DFT results

When IrNiAs [P4/nmm, #129] is calculated with PBEsol, the average volume per atom is 13.1 Å^3/atom. When SnSi2Ge3 [P3m1, #156] (under 2 GPa) is calculated with PBEsol, the average volume per atom is 22.9 Å^3/atom. When ordered W0.75Mo0.25S1.75Se0.25 [P3m1, #156] (-1.5% uniaxial strain parallel to [1-100]) is calculated with MACE-MPA-0+D3(BJ) (machine-learned potential), the average volume per atom is 18.0 Å^3/atom. We ran rigid-ion Morse (force field) on ordered Zr0.75Ti0.25O2 [Pmm2, #25] and found that its average volume per atom is 11.3 Å^3/atom.